Computed values

crystal	symmetry	method	volume [Å³/atom]
Rb2 Se2 Zn1	Ibam	r2SCAN+rVV10	32
Cr2 O5 Ti1	C2/c	r2SCAN+U	10